According to r2SCAN meta-GGA, a Zn atom (bonded to 3 O and 1 H; to 4 O without the defect; 1.86 Å from the defect) at an O vacancy holding one H (charge +1; as H on metal; the missing O was bonded to 1 Ga and 3 Zn; nearest metals Ga at 1.8 Å, Zn at 2.1 Å, Zn at 2.3 Å, Zn at 2.8 Å and Zn at 2.9 Å) in a-InGaZnO4 obtained at a quenching rate of 270 K ps⁻¹ (remark: such values missed their lab check; a learned potential made the glass) has a C_Q (e²qQ/h) of ⁶⁷Zn of 34.8 MHz and a quadrupolar asymmetry of 0.63.